KHClI in Pm, no. 6 / PBEsol+D3(BJ) / cell volume per atom 32.4 Å^3/atom
Co2AgAl in P3m1, no. 156, +1% [1-100] uniaxial strain / EAM (force field) / cell volume per atom 14.1 Å^3/atom
Pb2Sn2Se3Te in Cm, no. 8 / MACE-MPA-0 (machine-learned potential) / cell volume per atom 30.4 Å^3/atom
AgHS in Aem2, no. 39, -0.75% isotropic strain within the (100) plane / rVV10 / cell volume per atom 18.8 Å^3/atom